PBEsol on HSE06 geometries gives Si on In's site next to Zn on In's site in bixbyite In2O3 (space group Ia-3) (charge +1, spin 1/2, on the In site with 6 O at a mean 2.19 Å and the In site with 6 O at a mean 2.19 Å, about C1 symmetry, nucleus: In with 6 O at 2.10 to 2.29 Å, 2.2 Å from the atom with the most spin) (remark: a lower, rearranged state exists; the isotropic part lacks core polarization) an isotropic ¹¹⁵In hyperfine coupling a of -69.2 MHz and an axial ¹¹⁵In hyperfine coupling b (A∥ = a + 2b) of 0.88 MHz.